Calculated properties

Task: estimate the PBEsol result for Si: silicon with 2 C, 1 N and 1 H added, and 1 Si removed, structure c61825.
Answer: E − E_initial 0.49 eV

Task: estimate the r²SCAN result for MoSe2: monolayer MoSe2 with 1 C, 1 O and 1 H added, and 1 Se removed, structure d8c86e.
Answer: E − E_initial -0.72 eV

Q: What does PBEsol give for GaN: GaN with 2 C added and 1 N removed, structure f064a1?
A: The E − E_initial is -0.49 eV.

Task: estimate the PBEsol result for SiO2: α-quartz with 1 C and 3 N added, and 2 O removed, structure 595f9f.
Answer: E − E_initial -4.25 eV

Task: estimate the PBEsol result for Ge: germanium with 2 O and 1 Si added, structure 19ce75.
Answer: E − E_initial 0.39 eV

Task: estimate the PBEsol result for TiN: the TiN(001) surface with 1 Cl and 2 O added, and 1 N removed, structure d55cfc.
Answer: E − E_initial -6.04 eV

Q: What does PBEsol give for Al2O3: the α-Al2O3(0001) surface with 2 Cl and 2 H added, structure bb1125?
A: The E − E_initial is -0.02 eV.

Task: estimate the r²SCAN result for ZrO2: monoclinic ZrO2 with 1 C added and 3 O removed, in charge state −1, structure 0b9bea.
Answer: E − E_initial -0.91 eV

Q: What does PBEsol give for SiC: 4H-SiC with 3 C added and 1 Si removed, structure 309cf5?
A: The E − E_initial is -3.30 eV.

Task: estimate the PBEsol result for Ru: the Ru(0001) surface with 3 C and 1 O added, structure da8cc5.
Answer: E − E_initial -0.36 eV

Q: What does PBEsol give for HfO2: monoclinic HfO2 with 1 C and 2 F added, structure df022f?
A: The E − E_initial is -0.67 eV.

Q: What does PBEsol give for GaAs: GaAs with 2 N and 1 O added, and 1 As removed, in charge state +1, structure ba652e?
A: The E − E_initial is -0.93 eV.

Task: estimate the PBEsol result for MoS2: monolayer MoS2 with 3 Mo removed, structure a89f1d.
Answer: E − E_initial -0.14 eV